Computed values

1. LaTi4(PO4)6 in P1, No. 1: r2SCAN+U density 3.30 g/cm³
2. Zr2Ag in P4/nmm, No. 129: DFT-r2SCAN states at the Fermi level per eV per atom of its element (Zr 4d) 1.22, states at the Fermi level per eV per atom of its element (Ag 4d) 0.040
3. Ra4CaCl10 in I4/m, No. 87: r2SCAN+rVV10 formation energy -2.89 eV per atom
4. K3Sc3UTe8 in R-3m, No. 166: r2SCAN+rVV10 volume 34.3 Å³ per atom
5. Fe5Al3 in Im-3m, No. 229: DFT-r2SCAN wavelength (dip in reflectance) 440 nm, reflectance (dip in reflectance) 43 %
6. La5Pt3 in P63/mcm: DFT-r2SCAN states at Fermi level with spin-orbit coupling 0.84 per eV per atom, cohesive energy with spin-orbit coupling 5.29 eV/atom
7. ordered Li2Te0.5S0.5 in P4/mmm, No. 123: r2SCAN shifted to the HSE06 gap onset of direct absorption at 1 per μm 3.96 eV, calculated onset above band gap 0.89 eV, onset of direct absorption at 10 per μm 4.92 eV, direct absorption at 589 nm 0.00 per μm, efficiency of an ideal solar cell 0.5 μm thick by direct absorption 0.6 %
8. ScZrTi2As2 in I4mm, No. 107: DFT-r2SCAN (remark: metallic, and in good metals electrons carry most of the heat) bulk over shear modulus 1.61, longitudinal sound speed 6.26 km/s, transverse sound speed 3.65 km/s, mean sound speed 4.05 km/s, Debye temperature 462 K, minimum lattice thermal conductivity 1.1 W/(m K)